Simulation summary

Within RPBE ΔSCF on r²SCAN+rVV10 geometries, a surface Ta atom (bonded to H and 10 Ta, and to C and Al of the adsorbate; 0.1 Å above the adsorbate-free surface's top heavy atom; one of 2 alike) beside the adsorbed product of the step AlMe2* → AlMe* + Me* (earlier: AlMe3 monomer dissociates at its bond to Me) on clean Ta(110) surface (surface coverage 0.81 nm⁻²) (remark: its lab check passed, but had no case like this; the product may have lower forms) is found to have a Ta 4f7/2 core-level binding energy (CLBE, Fermi-level reference, aligned to one measured peak) of 21.90 eV and a binding energy offset of the tantalum 4f7/2 photoemission peak from the substrate's own peak of 0.33 eV.